crystal & symmetry & functional & result \\
\hline
TiCrRh6 & P4/mmm & r²SCAN & E_f -0.40 eV per atom \\
Pt5CdAs & P4/mmm & r²SCAN & average QTAIM atomic volume of Pt 17.8 Å3; average QTAIM atomic volume of Cd 13.1 Å3; average QTAIM atomic volume of As 12.5 Å3 \\